Calculated properties

1. hydroxylated monoclinic ZrO2(-111) surface (4.5 bridging OH/nm²), surface Zr atom (bonded to 6 O, and to S of the adsorbate; 1.2 Å below the adsorbate-free surface's top heavy atom) beside reacted BuSH (split into C4H9S (on Zr) and H (on O)), adsorbed at an areal density of 0.75/nm²: r2SCAN on r2SCAN+rVV10 geometries (remark: other products may be lower) Bader charge of Zr (ground state) 2.62 e, Bader charge of Zr (with the core hole, counting its charge) 2.60 e